hexagonal lanthanum(III) oxide, (Si_La + Sr_La) complex, charge 0, atom: Sr with 7 O at 2.41 to 2.90 Å, part of the defect / r2SCAN ΔSCF (remark: such values missed their lab check, which had only other elements) / Sr 3d binding energy minus that of strontium substituting for lanthanum in charge state -1: 0.24 eV / initial-state contribution to the Sr 3d core-level shift relative to substitutional Sr on the La site in charge state -1: 0.22 eV / final-state contribution to the Sr 3d core-level shift relative to Sr on the La site in charge state -1: 0.02 eV